With r2SCAN meta-GGA, we obtain for ordered Mg₀.₄Cd₀.₆Te₀.₂S₀.₈ (I4̄m2) a largest principal value of the r2SCAN BTE lattice thermal conductivity tensor at 300 K of 5.70 W/(m·K).

With r2SCAN meta-GGA, we obtain for orthorhombic Ba₂In₂O₅ (temperature: 300, grain: 5) a largest principal value of the r2SCAN BTE lattice thermal conductivity tensor at 300 K of 2.94 W/(m·K), a r2SCAN-BTE orientationally averaged lattice thermal conductivity at 300 K in the isotopically pure limit of 2.77 W/(m·K), a τ_4ph⁻¹/τ_tot⁻¹ for heat-carrying modes (r2SCAN-BTE, T = 300 K) of 8.1 %, a thermal-conductivity-weighted median phonon mean free path at 300 K from r2SCAN BTE calculations of 45.1 nm, an a-axis lattice thermal conductivity at 300 K (r2SCAN, phonon BTE) of 2.73 W/(m·K) and a lattice thermal cond. κ_latt ∥ b (T = 300 K, r2SCAN, Boltzmann eq.) of 2.63 W/(m·K).

Calculations on CdBeSe₂ (I4̄2d) (temperature: 300) with r2SCAN meta-GGA yield a largest principal value of the r2SCAN BTE lattice thermal conductivity tensor at 300 K of 7.64 W/(m·K), a r2SCAN-BTE orientationally averaged lattice thermal conductivity at 300 K in the isotopically pure limit of 7.38 W/(m·K), a τ_4ph⁻¹/τ_tot⁻¹ for heat-carrying modes (r2SCAN-BTE, T = 300 K) of 10.5 %, a thermal-conductivity-weighted median phonon mean free path at 300 K from r2SCAN BTE calculations of 161.4 nm, an a-axis lattice thermal conductivity at 300 K (r2SCAN, phonon BTE) of 7.64 W/(m·K) and a lattice thermal cond. κ_latt ∥ b (T = 300 K, r2SCAN, Boltzmann eq.) of 7.64 W/(m·K).

With r2SCAN+rVV10, we obtain for KNbSe₂ (P6₃/mmc) a largest principal value of the r2SCAN BTE lattice thermal conductivity tensor at 300 K of 9.55 W/(m·K).

Calculations on CdIn₄P₄Se (R3m) with r2SCAN+rVV10 yield a largest principal value of the r2SCAN BTE lattice thermal conductivity tensor at 300 K of 14.85 W/(m·K).

Calculations on Si₂Se (Cmcm) (temperature: 300, grain: 1) with r2SCAN+rVV10 (remark: without scattering by electrons) yield a largest principal value of the r2SCAN BTE lattice thermal conductivity tensor at 300 K of 31.70 W/(m·K), a r2SCAN-BTE orientationally averaged lattice thermal conductivity at 300 K in the isotopically pure limit of 21.90 W/(m·K), an a-axis lattice thermal conductivity at 300 K (r2SCAN, phonon BTE) of 26.91 W/(m·K), a lattice thermal cond. κ_latt ∥ b (T = 300 K, r2SCAN, Boltzmann eq.) of 2.02 W/(m·K) and a κL along c at 300 K (r2SCAN-BTE) of 31.70 W/(m·K).

Calculations on BaLaCuSe₃ (Pnma) with r2SCAN meta-GGA yield a largest principal value of the r2SCAN BTE lattice thermal conductivity tensor at 300 K of 1.78 W/(m·K).

Calculations on Mg8ZnN6 (P63/mcm) with r2SCAN meta-GGA yield a largest principal value of the r2SCAN BTE lattice thermal conductivity tensor at 300 K of 8.42 W/(m·K).